[r2SCAN meta-GGA] CaNi₂O₄ (space group P2₁/m, No. 11): bulk elastic modulus = 144 GPa
[a learned potential] Cs₃Ge (space group I4̄3m, No. 217): energy above this phase of the lowest-lying other polymorph found by crystal structure prediction (both optimised with a machine-learned force field) = -85 meV per atom
[r2SCAN meta-GGA] Na₂ZnPbSn₄ (space group Cc, No. 9): calculated density = 5.68 g/cm³, cohesion energy = 2.57 eV atom⁻¹
[Meep, on r²SCAN] MnP-type IrSi (space group Pnma): photomask dense-line image contrast = 98.2 %, best focus (BF) difference between two pitches on the photomask = 6.3 nm
[r2SCAN meta-GGA] Sr₁₈NiTi₈O₃₆ (space group C2/m, No. 12): bulk elastic modulus = 137 GPa
[r2SCAN meta-GGA] ilmenite-type NaNbO3 (space group R-3): calculated density = 4.25 g/cm³, cohesion energy = 5.95 eV atom⁻¹; vs experimental value: NaNbO3 (natroniobite): density 4.4 g/cm³ (natural mineral)
[Meep, on r²SCAN] Pb₂Pd₃O₉ (space group I23, No. 197): wire-grid polarizer extinction ratio at 365 nm = 22.7 dB, transmittance of the wire-grid polariser at a wavelength of 365 nm = 68 %
[phonons alone in r²SCAN, at 300 K] Ag2F (space group R-3m), spin-orbit: if heavy: r2SCAN electron-phonon resistivity at 300 K, SOC-corrected where applicable = 12.06 μΩ-cm, electronic mean free path ℓ at T = 300 K from r²SCAN, with any spin–orbit coupling correction included = 20.4 nm
[Boltzmann equation in r²SCAN, with Be's mass set to 65.4] ZnBeO₂ (space group I4̄2d, No. 122), temperature: 300, mass of: Be, mass: 65.4: average lattice thermal conductivity at 300 K (BTE, r2SCAN) with the atomic mass of one element changed = 29.82 W/m·K, r2SCAN Boltzmann-transport lattice thermal conductivity κ_l along the best-conducting direction at 300 K after mass substitution on one element = 31.73 W/m·K, lowest directional κ_L at 300 K (r2SCAN, phonon BTE, mass of one element altered) = 26.00 W/m·K, κ_L,max/κ_L,min at 300 K (r²SCAN, BTE, mass of one element modified) = 1.22, mean phonon thermal conductivity of the isotopically pure crystal at 300 K from the Boltzmann transport equation in r2SCAN, with the mass of one element altered = 31.11 W/m·K, mean phonon Γ/ω at 300 K (r2SCAN BTE, atomic mass of one species altered) = 1.21 %
[the Bethe-Salpeter equation (on r²SCAN's bands)] cation-ordered rock-salt Li₃NbO₄, gap: G0W0: S_1 exciton binding energy (BSE) = 1.304 eV, splitting between the lowest singlet and the lowest bright exciton = 359 meV, energy difference ΔE between the first non-dark singlet state and the lowest singlet state = 26 meV, ΔE_ST = 458.0 meV
[r2SCAN meta-GGA] Fe9AsTe7 (space group P4mm): maximum local moment m_max = 3.07 Bohr magnetons, μ_0M_s = 0.00 T, energetic preference for ferromagnetism over the lowest-lying alternative ordering = -131 meV per magnetic atom
[r2SCAN meta-GGA] Ti₃Mo₂Ge₃ (space group P6₃/mcm, No. 193): volume = 15.8 Å^3/atom
[r2SCAN meta-GGA] Cu₇Al (space group Fm3̄m, No. 225): phonon-limited resistivity at 300 K along the most conductive direction (r2SCAN, with any spin-orbit correction) = 3.53 μΩ-cm
[r2SCAN meta-GGA] LiCuPo(110) surface (space group F4̄3m, No. 216): VBM depth below vacuum = 4.00 eV
[r²SCAN, harmonic] ordered TaGe₀.₂₅Si₁.₇₅ (space group P3₂12, No. 153): r2SCAN wavenumber of the lowest Γ-point optical phonon (negative when imaginary) = 107 cm^-1, highest q = 0 phonon frequency from the analytic part of the r2SCAN dynamical matrix = 412 cm^-1, r2SCAN minimum phonon frequency ω_min over cell-doubling modes (< 0 if imaginary) = 72 cm^-1, r2SCAN most negative phonon frequency (0 if no imaginary modes) = 0 cm^-1, maximum phonon wavenumber at the r2SCAN level = 412 cm^-1, average phonon frequency ⟨ω⟩ calculated with r2SCAN = 247 cm^-1
[derived from AMSET without the carriers' screening of phonons (r²SCAN's bands fitted to HSE06's, with spin-orbit coupling), and from the phonons' Boltzmann equation (r²SCAN)] SrGe₂As₂ (space group P4₂mc, No. 105), temperature: 300, bands: hse06, carriers: holes, doping: 19: p-type zT_max at 300 K using the computed κ_lat = 0.09
[r²SCAN+rVV10] Cs₂CdGeTe₄ (space group Fddd, No. 70): E_form = -0.76 eV atom⁻¹
[r2SCAN meta-GGA] Cu₃Si₂ (space group R3̄m, No. 166): net magnetization = 0.00 μB per atom
[r2SCAN meta-GGA] Ca2MgHgS4 (space group P-3m1), (01-12) surface: E_surf = 0.36 J m⁻²
[r²SCAN+rVV10] Ir₄GaGe₃ (space group R3, No. 146): calculated density = 15.14 g/cm³, E_hull (compound itself excluded from the hull) = 150 meV per atom, cohesion energy = 5.91 eV atom⁻¹, N(E_F) = 0.62 per eV per atom
[HSE06 hybrid DFT] Li₅CuBi₂ (space group P4̄m2, No. 115) (remark: without spin-orbit coupling): theoretical band gap = 0.60 eV
[MS2] CaDyTiNbO4N2 (space group P21): E_form = -2.60 eV atom⁻¹
[r2SCAN meta-GGA] RaBeSiS4 (space group I-4): net magnetization = 0.00 μB per atom
[r2SCAN meta-GGA] Cs₃PO₄ (space group Pnma, No. 62): shear modulus = 13 GPa, Young modulus = 35 GPa
[G0W0 from r²SCAN] LuB4 (space group P4/mbm), start: r²SCAN: G0W0 electron lifetime at 2 eV = 12.7 fs, electron λ_inel (2 eV, G₀W₀) = 11.4 nm, G0W0 hole lifetime at 2 eV = 18.7 fs, hole λ_inel (2 eV, G₀W₀) = 6.5 nm, electron λ_inel (5 eV, G₀W₀) = 1.4 nm
[r2SCAN meta-GGA] Ti₂Rh₅Ga (space group Pbam, No. 55): shear modulus = 108 GPa, Young modulus = 281 GPa
[r2SCAN meta-GGA] AlB₂ (space group Immm, No. 71): theoretical band gap = 0.00 eV
[r²SCAN+U] YTiO₃ (space group Pnma, No. 62): shear modulus = 54 GPa, Young modulus = 143 GPa
[r²SCAN+U] Cs₃KFeCrO₈ (space group P3m1, No. 156): E_form = -1.75 eV atom⁻¹
[r2SCAN meta-GGA] hexagonal MoP: E_form = -0.71 eV atom⁻¹
[r²SCAN+rVV10] TlHg₃Cd₃SnAs₃Se₁₂(101̄1) surface (space group R3, No. 146): E_surf = 0.42 J m⁻²
[r2SCAN meta-GGA] ZrAlSi (space group Cmcm, No. 63): net magnetization = 0.00 μB per atom